Task: estimate the ωB97X-D3(BJ) result for gaseous CF3CH2CH3⁺ (doublet, cation of: 1,1,1-trifluoropropane).
Answer: Hirshfeld charge summed over the atoms of the CH₃ moiety 0.24 e, Hirshfeld charge summed over the atoms of the CH₂ moiety 0.27 e, Hirshfeld partial atomic charge on the carbon without a bonded hydrogen neighbour 0.35 e, Hirshfeld partial charge on each fluorine atom 0.04 e, integrated spin density on the CH₃ fragment (Hirshfeld partitioning) 0.14 and integrated spin density on the CH₂ fragment (Hirshfeld partitioning) 0.34

Q: What does ωB97X-D3(BJ) give for gaseous toluene?
A: The Hirshfeld charge summed over the atoms of the CH₃ moiety is 0.04 e, the Hirshfeld partial atomic charge on the carbon without a bonded hydrogen neighbour is -0.01 e and the Hirshfeld charge per CH group is -0.01 e.

Q: What does ωB97X-D3(BJ) give for gaseous n-C3F7OCH3 (name: heptafluoropropyl methyl ether)?
A: The Hirshfeld charge summed over the atoms of the CH₃ moiety is 0.17 e, the O partial atomic charge (Hirshfeld) is -0.16 e, the least positive Hirshfeld partial charge on a single carbon atom bearing no hydrogen is 0.13 e, the most positive Hirshfeld partial charge on any carbon atom not bound to hydrogen is 0.22 e, the lowest net atomic charge on F from Hirshfeld population analysis is -0.09 e and the maximum Hirshfeld atomic charge q_max(F) is -0.08 e.

Task: estimate the ωB97X-D3(BJ) result for gaseous MeNH2⁺ (doublet, cation of: methylamine).
Answer: Hirshfeld charge summed over the atoms of the CH₃ moiety 0.41 e, Hirshfeld charge summed over the atoms of the NH₂ moiety 0.59 e, integrated spin density on the CH₃ fragment (Hirshfeld partitioning) 0.22 and integrated spin density on the NH₂ fragment (Hirshfeld partitioning) 0.78